Calculated properties

compound & space group & case & method & remark & result \\
\hline
In4S3 & P42/m & - & DFT-r2SCAN & - & volume 27.9 Å³/atom \\
Mn2Fe3Ge3 & Cmcm & - & DFT-r2SCAN & - & energy of formation 0.02 eV/atom \\
FeCr(BO3)2 & R-3 & - & r2SCAN+U & - & net moment 0.20 μB/atom \\
Mg2NiCu3 & R-3m & - & DFT-r2SCAN & - & net moment 0.00 μB/atom \\
K3NbO4 & P2/c & - & r2SCAN+rVV10 & - & density 3.61 g/cm³; energy above competing phases 57 meV/atom; cohesive energy 4.99 eV/atom \\
Na2Cd3SnO6 & P3_112 & temperature: 300 & DFT-HSE06 & - & lattice thermal conductivity in its best direction at 300 K by the Boltzmann equation in HSE06 2.12 W/(m K); mean lattice thermal conductivity with one isotope of each element at 300 K by the Boltzmann equation in HSE06 1.87 W/(m K); share of the heat-carrying phonons' scattering that is by four-phonon collisions at 300 K by the Boltzmann equation in HSE06 11.5 %; free path beyond which half of the heat is carried at 300 K by the Boltzmann equation in HSE06 9.3 nm; lattice thermal conductivity along a at 300 K by the Boltzmann equation in HSE06 2.12 W/(m K); lattice thermal conductivity along b at 300 K by the Boltzmann equation in HSE06 2.12 W/(m K) \\
HfSeS2 & P2_1/m & - & r2SCAN+rVV10 & - & volume 21.2 Å³/atom \\
Li11O6 & P6_3/mmc & - & DFT-r2SCAN & the magnetic order is undecided & net moment 0.06 μB/atom \\